With MS2, we obtain for Ba6Se3Te2S (#12) a hole effective mass mh* harmonically averaged over directions of 0.522 m_0.
Calculations on InZnAgTe2Se (#1) with r²SCAN (remark: doubtful) yield a hole effective mass mh* harmonically averaged over directions of 0.194 m_0.
With GGA-PBEsol, we obtain for Al2ScYN4 (#12) a hole effective mass mh* harmonically averaged over directions of 0.472 m_0, a Voigt–Reuss–Hill shear modulus of 114.8 GPa, an isotropic Young's modulus in the Voigt–Reuss–Hill (VRH) scheme of 289.7 GPa, a VRH Poisson's ratio of 0.261 and a longitudinal sound velocity vl (polycrystalline) of 8.613 km s⁻¹.
Calculations on ZnAgSO4F (#15) with r2SCAN+D3(BJ)-ATM (remark: doubtful) yield a hole effective mass mh* harmonically averaged over directions of 6.468 m_0.
With rev-vdW-DF2, we obtain for Bi2O2BrI (#99) (remark: doubtful) a hole effective mass mh* harmonically averaged over directions of 0.702 m_0.
With GGA-PBEsol, we obtain for CdZn2HgTe4 (#6) a hole effective mass mh* harmonically averaged over directions of 0.111 m_0, a Voigt–Reuss–Hill shear modulus of 18.33 GPa, an isotropic Young's modulus in the Voigt–Reuss–Hill (VRH) scheme of 48.47 GPa, a highest Γ-point phonon frequency of the simulation cell of 179.8 cm^-1, an enthalpy of mixing ΔH_mix from the Pmm2 end members HgZn3Te4 and HgCd3Te4 of 3.414 meV per atom and a VRH Poisson's ratio of 0.322.
With TM, we obtain for Al2Ga2InN5 (#160) a hole effective mass mh* harmonically averaged over directions of 0.552 m_0.
Calculations on HfSnK2Te2Se2 (#10) with r²SCAN (remark: doubtful: the gap is so narrow that the bands may be inverted) yield a hole effective mass mh* harmonically averaged over directions of 0.260 m_0.
Calculations on CuYSe2 (#12) with r2SCAN+D3(BJ)-ATM yield a hole effective mass mh* harmonically averaged over directions of 0.479 m_0.
Calculations on Ta2Mg3CaN6 (#1) with optB86b-vdW (remark: doubtful) yield a hole effective mass mh* harmonically averaged over directions of 2.220 m_0.
With GLLB-SC, we obtain for AuF (gold(I) fluoride) (#141) a hole effective mass mh* harmonically averaged over directions of 0.594 m_0.
With GGA-PBEsol, we obtain for B3NP2 (#44) a hole effective mass mh* harmonically averaged over directions of 0.283 m_0, a Voigt–Reuss–Hill shear modulus of 189.9 GPa, an isotropic Young's modulus in the Voigt–Reuss–Hill (VRH) scheme of 436.5 GPa, a VRH Poisson's ratio of 0.149 and a hardness (Vickers, empirical estimate) of 28.67 GPa.